Simulation summary

Calculations on C substituting for N (next to 2 Hf and 4 Ti) in HfTiN2 in Pmmm (under +0.5% of biaxial strain in the (100) plane ({110} on the underlying cubic axes), 1 in 16) with DFT-PBE yield an average DOS within approximately ±0.4 eV of the Fermi level of 0.380 states/eV per atom. Calculations on Ba2TiHfO6 in Fm-3m with MACE-MPA-0 (machine-learned potential) yield an enthalpy of formation of -3.37 eV atom⁻¹.